r2SCAN run on NaCl-type silver(I) iodide, (2 1 1) surface (remark: perhaps lowered by a distortion) finished: surface energy γ = 0.2 J/m²
r2SCAN run on Ti2VGa (P-6m2), (0001) surface finished: surface energy γ = 1.8 J/m²
r²SCAN+rVV10 run on cubic Bi3SnIn5 (P-43m), (2 1 1) surface finished: surface energy γ = 0.5 J/m²
r2SCAN run on rhombohedral Cs4CI3 (R-3m), (10-14) surface finished: surface energy γ = 0.1 J/m²
r2SCAN run on tetragonal BaB6O (P4/mmm), (1 1 2) surface finished: surface energy γ = 1.8 J/m²
r2SCAN run on Mn2MoF7 (C2221), (100) surface finished: surface energy γ = 0.6 J/m²
r2SCAN run on tetragonal Tl2RaGePo4 (P-42_1c), (1 1 0) surface (remark: may be polar) finished: surface energy γ = 0.3 J/m²
r2SCAN run on FeAsTe (P21212), (010) surface, no spin finished: surface energy γ = 0.9 J/m²
r2SCAN run on rhombohedral Fe3VScLu (R3m), (10-17) surface finished: surface energy γ = 2.1 J/m²
r2SCAN run on tetragonal magnesium antimonide (P4_2/nmc), (1 0 0) surface finished: surface energy γ = 0.5 J/m²
r2SCAN run on Ti2CuZn3 (P63/mmc), (10-13) surface finished: surface energy γ = 1.9 J/m²
r2SCAN run on orthorhombic Cu4Li2Na4SiTe7 (C222_1), (7 1 0) surface finished: surface energy γ = 0.3 J/m²
r2SCAN run on monoclinic MoMg3N4 (C2/m), (1 1 0) surface (remark: perhaps lowered by a distortion) finished: surface energy γ = 1.1 J/m²
r²SCAN+U run on monoclinic Mn3SrO4 (Cc), (2 0 1) surface finished: surface energy γ = 0.9 J/m²
r2SCAN run on Cu4I3Br (Pm), (10-1) surface finished: surface energy γ = 0.1 J/m²
r2SCAN run on VN (P63/mmc), (0001) surface finished: surface energy γ = 1.2 J/m²
r2SCAN run on rhombohedral hafnium mononitride (R-3m), (01-12) surface finished: surface energy γ = 2.0 J/m²
r2SCAN run on Cr2FeP3 (Pnma), (101) surface finished: surface energy γ = 1.4 J/m²
PBEsol run on CrSi2 (I4/mmm), (103) surface, no spin finished: surface energy γ = 2.6 J/m²
PBEsol run on orthorhombic Co3Si (Cmcm), (0 1 0) surface finished: surface energy γ = 2.6 J/m²
r2SCAN run on orthorhombic CoMnB (Pnma), (0 1 2) surface finished: surface energy γ = 2.6 J/m²
r2SCAN run on orthorhombic CoMo (Cmme), (1 1 2) surface finished: surface energy γ = 2.4 J/m²
r2SCAN run on triclinic SnPO3Cl3 (P-1), (1 0 0) surface finished: surface energy γ = 0.1 J/m²
r2SCAN run on TiW7 (P4/mmm), (102) surface finished: surface energy γ = 3.7 J/m²
r2SCAN run on Th4ScCoPd14 (C2/m), (001) surface finished: surface energy γ = 1.3 J/m²
r2SCAN run on NaCrP2S6 (Fdd2), (101) surface (remark: may be polar) finished: surface energy γ = 0.3 J/m²
r2SCAN run on orthorhombic ordered LaBeGe0.5Si0.5 (Imm2), (1 0 1) surface finished: surface energy γ = 1.3 J/m²
r²SCAN+rVV10 run on AgCu2AsS4 (I-4), (213) surface (remark: may be polar) finished: surface energy γ = 0.5 J/m²
r2SCAN run on cubic PtPbSe (P2_13), (1 1 0) surface finished: surface energy γ = 0.8 J/m²
r²SCAN+rVV10 run on monoclinic Bi4Ba3Cs2 (P2_1/c), (1 1 -1) surface finished: surface energy γ = 0.5 J/m²
r²SCAN+rVV10 run on orthorhombic Li6SbN (Cmme), (1 1 1) surface finished: surface energy γ = 0.5 J/m²
r2SCAN run on CoIr (P-6m2), (10-11) surface finished: surface energy γ = 2.6 J/m²